Simulation summary

[r2SCAN+rVV10] barium and molybdenum co-doped HfO₂, monoclinic P21/c polymorph, 3.12% and 3.12% of cation sites respectively, fully relaxed, single Hf₃₀BaMoO₆₄ SQS: effective coordination of O atoms = 3.3, mean O bond length = 2.121 Å
[DD-PBE0 on HSE06 geometries] 4H-SiC, scandium-beryllium pair (Sc_Si–Be_Si), 4H polytype, charge -2, spin 1/2, on the hexagonal site of Si and the quasi-cubic site of Si, about Cs symmetry, nucleus: C with 2 Si at 1.83 Å, 1 Be at 1.88 Å and 1 Sc at 2.11 Å, with the most spin: ¹³C isotropic hyperfine parameter a_iso = 64.9 MHz, axial component b of the carbon-13 hyperfine tensor (A∥ = a + 2b) = 53.7 MHz, site spin magnetisation (Voronoi-cell integration) = 0.570 electrons